Simulation summary

Formula & Symmetry & Method & Bulk modulus B [GPa] & expt. \\
\hline
Ba2DyCu3O7 & Pmmm & r²SCAN & 127 & - \\
Ni$_4$TbB & P6/mmm & r²SCAN & 175 & - \\
PdBa$_{12}$Na$_{15}$As$_{16}$ & Cm & r2SCAN+rVV10 & 35 & - \\
RhLaSi$_3$ & I4mm & r²SCAN & 122 & - \\
ordered K$_{0.5}$Li$_{0.5}$Te & Pnma & r2SCAN+rVV10 & 20 & - \\
K2Pd3Se4 & Fddd & r2SCAN+rVV10 & 28 & - \\
AlB2-type ZrB2 & P6/mmm & LDA & 262 & bulk modulus = 218 GPa \\
VTi$_3$O$_8$ & C222 & r2SCAN+U+rVV10 & 144 & - \\
CsMnS$_3$C$_3$N$_3$ & P2$_1$/c & r2SCAN+rVV10 & 17 & - \\
Pd$_2$ScCa & P4/mmm & r²SCAN & 79 & - \\
NaGeSbTe$_3$ & P3m1 & r²SCAN & 34 & - \\
GaCo$_5$Mn$_6$ & Cmmm & r²SCAN & 151 & - \\
LiCa2Cu2 & Cmmm & PBEsol & 30 & - \\
Ca$_2$Cs$_3$Br$_7$ & I4/mmm & r²SCAN & 18 & - \\
NdYTe2 & R3m & r2SCAN+rVV10 & 65 & - \\
Zn$_{10}$Rh$_{18}$CrB$_8$ & P4/mbm & r²SCAN & 211 & - \\
Be$_2$MgSe$_3$ & Cmc2$_1$ & r2SCAN+rVV10 & 69 & - \\
PtOs$_5$ & C2/m & r²SCAN & 393 & - \\
NaGe$_2$N$_3$ & Cmc2$_1$ & r²SCAN & 152 & - \\
NbCaO$_4$ & P$\bar{1}$ & r²SCAN & 98 & - \\
CrGaNiO$_4$ & P4$_1$22 & r2SCAN+U & 214 & - \\
vulcanite CuTe & Pmmn & r2SCAN+rVV10 & 29 & - \\
Mo16Ni31Ru & Fmm2 & r²SCAN & 258 & - \\
SnRu$_2$ & Pnma & r²SCAN & 221 & - \\